Simulation summary

* AgGaHg2S4 (space group I-42m), bands: hse06, direction: fastest, kelvin: 300, field: 100, length: 50: ensemble Monte Carlo (on r2SCAN's valleys corrected by HSE06) transient electron drift velocity averaged over the initial 50 nm at 100 kV/cm 3.21 10⁷ cm/s, μ_e along the field (Monte Carlo) 660 cm²/(V s)
* S2SeZn3 (space group Cc), bands: hse06, direction: fastest, kelvin: 300, field: 100, length: 50: ensemble Monte Carlo (on r2SCAN's valleys corrected by HSE06) transient electron drift velocity averaged over the initial 50 nm at 100 kV/cm 2.49 10⁷ cm/s, μ_e along the field (Monte Carlo) 600 cm²/(V s)